r2SCAN+rVV10 run on ordered Rb0.5Na0.5SnBr3 (space group R3) finished: calculated spin-orbit-corrected direct band-gap energy = 1.72 eV
r2SCAN+rVV10 run on C19H15BINO2 (space group P-1) finished: calculated spin-orbit-corrected direct band-gap energy = 2.15 eV
r2SCAN meta-GGA run on thallium indium gallium fluoride TlInGa2F8 (space group P-3m1) finished: calculated spin-orbit-corrected direct band-gap energy = 3.59 eV
r2SCAN+rVV10 run on sodium lead hafnium selenide Na2Pb3HfSe6 (space group C2/m) finished: calculated spin-orbit-corrected direct band-gap energy = 1.10 eV
r2SCAN meta-GGA run on bismuth gold oxide BiAuO2 (space group P6_3/mmc) finished: calculated spin-orbit-corrected direct band-gap energy = 1.39 eV
r2SCAN+rVV10 run on lithium silver mercury iodide LiAgHgI4 (space group I-4) finished: calculated spin-orbit-corrected direct band-gap energy = 1.72 eV
r2SCAN+rVV10 run on thallium gold sulfide Tl4Au6S5 (space group P31m) finished: calculated spin-orbit-corrected direct band-gap energy = 1.09 eV
r2SCAN+rVV10 run on lead cadmium indium chloride PbCdInCl5 (space group C2/c) finished: calculated spin-orbit-corrected direct band-gap energy = 3.04 eV
r2SCAN+rVV10 run on ZrSn2F8 (space group C2/m) finished: calculated spin-orbit-corrected direct band-gap energy = 4.19 eV
r2SCAN+rVV10 run on C8H24N7Ta (space group C2/m) finished: calculated spin-orbit-corrected direct band-gap energy = 2.24 eV
r2SCAN meta-GGA run on LiCuHfSeS2 (space group Cmcm) finished: calculated spin-orbit-corrected direct band-gap energy = 0.57 eV
r2SCAN+rVV10 run on KCu2IBrCl (space group P2_1/m) finished: calculated spin-orbit-corrected direct band-gap energy = 2.33 eV
r2SCAN+rVV10 run on Na3Sr3Sb2As (space group P-62m) finished: calculated spin-orbit-corrected direct band-gap energy = 1.47 eV
r2SCAN meta-GGA run on Cs2SnAs2O6 (space group P-3m1) finished: calculated spin-orbit-corrected direct band-gap energy = 3.44 eV
r2SCAN+rVV10 run on HgTcO4F (space group C2/m) finished: calculated spin-orbit-corrected direct band-gap energy = 2.72 eV
r2SCAN meta-GGA run on K2Pt(PO4)2 (space group P-3) finished: calculated spin-orbit-corrected direct band-gap energy = 2.75 eV